compound  symmetry  theory  hyperbolic window width [eV]  mean interband ε″ (800–2500 nm)
HfRhAl2  Cmcm, #63  DFT-r2SCAN  0.00  31
Y2Au4Zn  C2/m, #12  DFT-r2SCAN  0.00  28
LaYCuZn  P4mm, #99  DFT-r2SCAN  0.00  37
Ba3Ag2Sn7  Cmmm  DFT-r2SCAN  0.00  45